We ran r2SCAN+rVV10 on ordered Ga0.6Al0.4As (No. 160) and found that its theoretical smallest direct gap is 1.267 eV. In the lab, Ga0.6Al0.4As (alloy, F-43m) shows a band gap of 1.92 eV (film, 296 K, band-edge photoluminescence peak energy, composition by AES). When CuC2N3 (No. 63) is calculated with HSE06+D3, the theoretical smallest direct gap is 4.083 eV. We ran DFT-HSE06 on LiRhSe2 (No. 164) and found that its theoretical smallest direct gap is 1.580 eV. We ran LDA (VWN) on 2H-AgAlO2 ((0001) plane strained biaxially by +1%) and found that its theoretical smallest direct gap is 2.548 eV. When Bi2Ti4O11 (No. 12) (under uniaxial strain of +1% in the [010] direction) is calculated with DFT-HSE06, the theoretical smallest direct gap is 3.997 eV, the energy relative to the unstrained cell is 0.946 meV/atom and the uniaxial stress, positive in tension is 2.491 GPa. When CaWO4 (No. 13) is calculated with DFT-HSE06, the theoretical smallest direct gap is 5.068 eV. We ran DFT-HSE06 on Zn2Ga3AlO8 (R-3m) (+1.5% biaxial strain in the (0001) plane) and found that its theoretical smallest direct gap is 4.593 eV. When CdIn2SiN4 (No. 121) is calculated with AM05, the theoretical smallest direct gap is 0.865 eV.